{"compound": "adsorbate-free Ni(111)", "system": "O atom (in C5MoO5; bonded to C; one of 2 alike) of reacted Mo(CO)6 (split into C5MoO5 (on Ni) and CO (on Ni)), 1.20 nm⁻² coverage", "method": "PBEsol ΔSCF on r²SCAN+rVV10 geometries", "remark": "not checked against measurements; other products may be lower; a charge-transfer final state, so the main line may lie higher", "core-level shift (CLS) of O 1s, after addition of the surface's pre-adsorption work function, with respect to O bound to C in the free hexacarbonylmolybdenum(0) molecule [eV]": -2.26}
{"compound": "7.6×10²⁰ cm⁻³ Mg-doped SiC (polytype 3C, F-43m, C-site dopant fraction 1.56%)", "system": "periodically repeated neutral impurity with 3m point symmetry, at the pure host's r2SCAN lattice constants, SOC not included", "method": "LAK on r²SCAN geometries", "remark": "not checked against measurements; another form is close in energy, and other methods may prefer it", "shift of the valence band maximum on doping, referenced to the host atomic cores [eV]": -0.066, "spectral weight retained by the valence band edge [%]": 87, "projection of the VBM state onto Mg [%]": 0.1, "conduction-band shift ΔEc relative to the undoped crystal, aligned at the host cores [eV]": -0.013, "conduction-band-edge spectral weight after doping [%]": 93, "Mg-projected weight of the conduction-band edge [%]": 1.7}
{"compound": "Al(CH₃CH(CH₂)CH₃)Cl₂ adsorbed on Al/Ru-terminated RuAl(110)", "method": "rev-vdW-DF2", "remark": "this method missed its lab check on binding energies", "ΔG of adsorption at 200 °C and a pressure of 10 Pa, harmonic adsorbate model [eV]": -1.15, "ΔG of adsorption at 300 °C and a pressure of 10 Pa, harmonic adsorbate model [eV]": -0.86, "ΔG of adsorption at 400 °C and a pressure of 10 Pa, harmonic adsorbate model [eV]": -0.57}
{"compound": "ZB gallium(III) arsenide", "system": "C on the As site neighboring As on the Ga site, trigonal C_3v center, charge q = +1", "method": "RPBE at r²SCAN's lattice", "bond length r(C–As) at the defect centre (64-site cell, one-point Brillouin-zone sampling) [Å]": 2.027}